First-principles data

| formula | case | method | CBM depth below vacuum [eV] |
|---|---|---|---|
| BiBr3 | sheet | HSEsol | 4.30 |